Simulation summary

Compound & Space group & Method & net spin moment [μ_B/atom] \\
\hline
CuMnTaO4 & P4322 & r2SCAN & 0.00 \\